Compound, System, Functional, Remark, Result
V_O + H near the interface of a-Al2O3 on a-InGaZnO4, 2.4 Å from interface 1 on the amorphous InGaZnO4 side, HISS, one site in one model; a metastable level in HSE06; the passivant doesn't stay bonded at the defect; its depth differs with its charge; the same calculation in HSE06 missed its lab check, transition level above valence band of amorphous InGaZnO4 (+2/+1) 1.26 eV
O adatom on a bare Pd(111) slab, θ = 0.95 nm⁻², r2SCAN+rVV10, -, net Bader charge on the adsorbate -0.74 e; work function change on adsorption 0.11 eV; magnitude of the adsorbate's Hirshfeld spin moment 0.00 μB